{"compound": "non-crystalline InGaZnO4 formed by cooling at 3 kelvin per picosecond", "system": "O atom (neighbours Zn at 1.84 Å (which has 4 O), Ga at 1.88 Å (5 O), In at 2.14 Å (6 O); 2.32 Å from the defect) at an O vacancy (charge 0; the missing O was bonded to 1 In, 1 Ga and 2 Zn; nearest metals Ga at 1.6 Å, Zn at 1.9 Å, Zn at 2.5 Å, In at 2.5 Å and Ga at 3.5 Å), 1 eV line broadening, absolute energy scale set by the measured peak of ZnO", "method": "LAK with a full core hole on r²SCAN geometries", "remark": "not checked against measurements; a learned potential made the glass", "O K-edge XAS peak cross-section (1st of 4 peaks) [Mb]": 0.93, "σ_peak (O K-edge, 2nd of 4 peaks) [Mb]": 0.64, "maximum cross-section of the 3rd of 4 peaks in the O K-edge absorption spectrum [Mb]": 0.61, "cross section at the 4th of 4 maxima in the O K-edge XANES [Mb]": 0.50}